Computed values

compound & system & method & remark & net growth per cycle (GPC) of Si at 200 °C [atoms/nm²] & net growth per cycle (GPC) of Ti at 200 °C [atoms/nm²] \\
\hline
plasma-free, thermal ALD of TiSi2 on the Si-terminated (111) face of its C54 polymorph, dosing Ti(N(CH3)2)4 before SiH2I2 & doses: 10 Pa for 2 s then 100 Pa for 10 s, with 5 s purges & a mean-field microkinetic model on optB88-vdW//rev-vdW-DF2 (worse than guessing on published processes) & this model missed its lab check; growth from the precursor alone may be false; the model has no sink for the precursor's carbon, so any that stays limits growth; some by-products' volatility is assumed; saturation is unsure, as dense layers rebuild the surface; no growth of TiSi2, with solid C favoured; that may be false, as this functional puts deposition too far uphill; the precursor alone deposits more if its residues can form a compound & 0.00 & 0.00 \\